Calculated properties

r2SCAN + SOC gives La₅Cu₄As₄O₄Cl₂ (I4/mmm) (after r2SCAN structural relaxation) a product ρλ of resistivity and mean free path (constant mean free path, along a) of 38.8 ×10⁻¹⁶ Ω m², a product ρλ of resistivity and mean free path (constant mean free path, along c) of 1.94e+06 ×10⁻¹⁶ Ω m² and a product ρλ of resistivity and mean free path (constant mean free path, from the conductivity's mean over directions) of 58.2 ×10⁻¹⁶ Ω m².

LAK predicts that Lu₂Ni₂In (Cmmm) (with b the longer of the a and b axes) (remark: not checked against measurements) has a product ρλ of resistivity and mean free path (constant mean free path, along a) of 9.56 ×10⁻¹⁶ Ω m², a product ρλ of resistivity and mean free path (constant mean free path, along b) of 29.3 ×10⁻¹⁶ Ω m², a product ρλ of resistivity and mean free path (constant mean free path, along c) of 11.2 ×10⁻¹⁶ Ω m² and a product ρλ of resistivity and mean free path (constant mean free path, averaged over directions) of 13.1 ×10⁻¹⁶ Ω m².

DFT (r2SCAN) predicts that Pd₂In (Pnma) (remark: not checked against measurements) has a product ρλ of resistivity and mean free path (constant mean free path, along a) of 22.1 ×10⁻¹⁶ Ω m², a product ρλ of resistivity and mean free path (constant mean free path, along b) of 11.1 ×10⁻¹⁶ Ω m², a product ρλ of resistivity and mean free path (constant mean free path, along c) of 10.1 ×10⁻¹⁶ Ω m² and a product ρλ of resistivity and mean free path (constant mean free path, averaged over directions) of 12.8 ×10⁻¹⁶ Ω m².

DFT (r2SCAN) predicts that Lu₂Ni₂Al (Immm) (remark: not checked against measurements) has a product ρλ of resistivity and mean free path (constant mean free path, along a) of 9.12 ×10⁻¹⁶ Ω m², a product ρλ of resistivity and mean free path (constant mean free path, along b) of 27.5 ×10⁻¹⁶ Ω m², a product ρλ of resistivity and mean free path (constant mean free path, along c) of 13.2 ×10⁻¹⁶ Ω m² and a product ρλ of resistivity and mean free path (constant mean free path, averaged over directions) of 13.5 ×10⁻¹⁶ Ω m².

LAK predicts that Ta₄Pd₃Te₁₆ (C2/m) (structure optimized with r2SCAN, axes chosen so that a > c > b) (remark: without dispersion, so weakly bound layers or chains may lie too far apart) has a product ρλ of resistivity and mean free path (constant mean free path, from the conductivity's mean over directions) of 50.3 ×10⁻¹⁶ Ω m².

hybrid DFT (HSE06) predicts that YPt2Si2 (I4/mmm) (remark: not checked against measurements; the lattice has imaginary phonons at 295 K in one or more functionals) has a product ρλ of resistivity and mean free path (constant mean free path, along a) of 13.1 ×10⁻¹⁶ Ω m², a product ρλ of resistivity and mean free path (constant mean free path, along c) of 8.83 ×10⁻¹⁶ Ω m² and a product ρλ of resistivity and mean free path (constant mean free path, averaged over directions) of 11.3 ×10⁻¹⁶ Ω m².

DFT (r2SCAN) predicts that CaNiIn₄ (Cmcm) (remark: not checked against measurements) has a product ρλ of resistivity and mean free path (constant mean free path, along a) of 12.3 ×10⁻¹⁶ Ω m², a product ρλ of resistivity and mean free path (constant mean free path, along b) of 21.8 ×10⁻¹⁶ Ω m², a product ρλ of resistivity and mean free path (constant mean free path, along c) of 16.9 ×10⁻¹⁶ Ω m² and a product ρλ of resistivity and mean free path (constant mean free path, averaged over directions) of 16.1 ×10⁻¹⁶ Ω m².